Compound; Space group; Case; Method; Remark; Substitutional energy [eV]
tetragonal FePt2Ta; P4/mmm; Mo_{Fe} center, on 1 of 8 sublattice sites; PET-OMat-S (machine-learned potential); -; 0.16
ScZrP2; R-3m; Ta substituting for Zr, 1 in 7; OFR2; doubtful: it includes the strain energy of another functional's geometry; 1.91
HfSe3; P21/m; W substituting for Se (site 1 of 3), 1 in 24; r2SCAN+D3(BJ)+SOC; doubtful: it includes the strain energy of another functional's geometry; 1.99
orthorhombic CuInS3Sr; Cmcm; Br_{S} center (5-fold site), on 1 of 18 sublattice sites; DFT (r2SCAN); -; 0.30
orthorhombic Ag2CoCu; Pmm2; Zn_{Cu} center, on 1 of 8 sublattice sites; MACE-MPA-0 (machine-learned potential); -; -0.67
Zr3Ta2Ge3; P63/mcm; Y substituting for Zr, 1 in 12; DFT (PBEsol); -; 0.13
A15 Nb3Ge; Pm-3n; Ni substituting for Nb, 1 in 24; DFT (PBEsol); -; -0.04
monoclinic ordered Mg0.2Hg0.8Te; Cm; Bi_{Te} center (site 5 of 5), on 1 of 15 sublattice sites; PET-OMAD-S (machine-learned potential); -; 1.25
rhombohedral GaRhSr2; R3m; Li_{Ga} center, on 1 of 7 sublattice sites; DFT (r2SCAN); -; 1.30
orthorhombic S4SnZr; Pmn21; Mo_{Sn} center, on 1 of 4 sublattice sites; rev-vdW-DF2; -; -0.56
orthorhombic BaO3Ti; C2221; Bi_{Ba} center (site 1 of 2), on 1 of 6 sublattice sites; mBEEF; doubtful: it includes the strain energy of another functional's geometry; 6.08
tetragonal Cu2Ge2U; I4/mmm; Hf_{U} center, on 1 of 5 sublattice sites; DFT (PBEsol); -; -0.32